Computed values

1. clean NiAl(110), MoCl5 adsorbed on a full inhibitor layer of butanethiol (bound by BuSH → C4H9S* + ½ H2; 6.5 per nm²), less one molecule per cell,, in-plane cell area 0.92 nm²: r2SCAN+rVV10 (remark: the adsorbed precursor is ionized, so this holds only at about one per cell; the reference layer relaxed to a lower form) minimum Cl(molecule)–H(inhibitor) distance 2.67 Å, height of the precursor's Mo relative to the undisturbed layer's topmost non-H atom 1.8 Å, q_Bader of the adsorbed molecule -0.64 e
2. a-HfO₂ with a surface OH coverage of 6.7 per nm², HfCl4 adsorbed on a full inhibitor layer of butyl(dimethylamino)dimethylsilane (bound by SiMe2(nBu)(NMe2) + H* → SiC6H15* + C2H7N; 2.5 per nm²), in-plane cell area 1.19 nm²: r2SCAN+rVV10 (remark: one patch of a glass that a learned potential made) minimum Cl(molecule)–H(inhibitor) distance 2.75 Å, height of the precursor's Hf relative to the undisturbed layer's topmost non-H atom 0.0 Å, q_Bader of the adsorbed molecule 0.01 e
3. hydroxylated hexagonal La2O3(0001), with 10.0 OH per nm², MoCl5 adsorbed on a full inhibitor layer of butanethiol (bound by BuSH + OH* → C4H9S* + H2O; 5.8 per nm²), 1.20 nm² cell: r2SCAN+rVV10 (remark: the slab has a lower form; the surface has many forms, and lower ones may exist) minimum Cl(molecule)–H(inhibitor) distance 2.95 Å, height of the precursor's Mo relative to the undisturbed layer's topmost non-H atom 3.0 Å, q_Bader of the adsorbed molecule -0.21 e
4. pristine W(110), dichlorobis(cyclopentadienyl)hafnium adsorbed on a full inhibitor layer of butanethiol (bound by BuSH → C4H9S* + ½ H2; 6.1 per nm²), in-plane cell area 1.48 nm²: r2SCAN+rVV10 minimum Cl(molecule)–H(inhibitor) distance 2.82 Å, height of the precursor's Hf relative to the undisturbed layer's topmost non-H atom 4.1 Å, q_Bader of the adsorbed molecule -0.07 e
5. pristine Pt(111), MoCl5 adsorbed on a full inhibitor layer of butanal (bound by butanal → C4H7O* + ½ H2; 5.4 per nm²), in-plane cell area 1.67 nm²: r2SCAN+rVV10 (remark: the adsorbed precursor is ionized, so this holds only at about one per cell; the reference layer relaxed to a lower form) minimum Cl(molecule)–H(inhibitor) distance 2.83 Å, height of the precursor's Mo relative to the undisturbed layer's topmost non-H atom 2.6 Å, q_Bader of the adsorbed molecule -0.49 e
6. amorphous Al2O3 with 7.2 OH per nm², MoCl5 adsorbed on a full inhibitor layer of octylphosphonic acid (bound by OctPO3H2 → OctPO3H2*; 4.5 per nm²), less one molecule per cell,, 1.11 nm² cell: r2SCAN+rVV10 (remark: one patch of a glass that a learned potential made; the reference layer relaxed to a lower form; the slab has a lower form) minimum Cl(molecule)–H(inhibitor) distance 2.75 Å, height of the precursor's Mo relative to the undisturbed layer's topmost non-H atom -6.0 Å, q_Bader of the adsorbed molecule -0.01 e
7. (0001)-oriented Ru with a (2×2) superstructure of hcp-bound O (one O per four surface Ru atoms), MoCl5 adsorbed on a full inhibitor layer of aniline (bound by aniline → C6H6N* + ½ H2; 4.0 per nm²), in-plane cell area 1.76 nm²: r2SCAN+rVV10 (remark: the adsorbed precursor is ionized, so this holds only at about one per cell) minimum Cl(molecule)–H(inhibitor) distance 2.61 Å, height of the precursor's Mo relative to the undisturbed layer's topmost non-H atom 1.2 Å, q_Bader of the adsorbed molecule -0.84 e
8. w-CoO(0001) with a bridging OH density of 5.7 × 10¹⁴ cm⁻² (Co native oxide model), MoCl5 adsorbed on a full inhibitor layer of 3-hexyne (bound by hexyne + H* → C6H11*; 2.8 per nm²), in-plane cell area 1.40 nm²: r2SCAN+rVV10 (remark: the adsorbed precursor is ionized, so this holds only at about one per cell) minimum Cl(molecule)–H(inhibitor) distance 2.63 Å, height of the precursor's Mo relative to the undisturbed layer's topmost non-H atom 1.9 Å, q_Bader of the adsorbed molecule -0.56 e
9. bare CoSi₂(111) slab with a Si-Co-Si top trilayer, MoCl5 adsorbed on a full inhibitor layer of butanethiol (bound by BuSH → C4H9S* + H*; 3.6 per nm²), in-plane cell area 1.10 nm²: r2SCAN+rVV10 (remark: the adsorbed precursor is ionized, so this holds only at about one per cell) minimum Cl(molecule)–H(inhibitor) distance 2.54 Å, height of the precursor's Mo relative to the undisturbed layer's topmost non-H atom -0.5 Å, q_Bader of the adsorbed molecule -0.78 e